Computed values

| Compound | Symmetry | System | Functional | Remark | Surface energy [J/m2] |
|---|---|---|---|---|---|
| LiTa3N4 | Pmma | (101) slab | r2SCAN | - | 2.3 |
| Cd3InCr8AsS15 | Pm | (010) slab | r2SCAN | may be polar | 0.9 |